DFT results

r2SCAN+U shifted to the HSE06 gap gives NiPaIrO6 in P4_2nm, #102 a theoretical absorption onset relative to the band gap of 0.01 eV, a direct absorption onset at α = 10 μm⁻¹ of 2.11 eV, a 589 nm absorption coefficient due to k-conserving transitions of 9.9 per μm and an ideal solar cell efficiency η (thickness L = 0.5 μm, direct absorption) of 27.9 %. r2SCAN+rVV10 shifted to the HSE06 gap gives Cs3LaNp2Te6 in C2/m a theoretical absorption onset relative to the band gap of 0.18 eV, a direct absorption onset at α = 10 μm⁻¹ of 2.24 eV, a 589 nm absorption coefficient due to k-conserving transitions of 5.4 per μm and an ideal solar cell efficiency η (thickness L = 0.5 μm, direct absorption) of 21.0 %.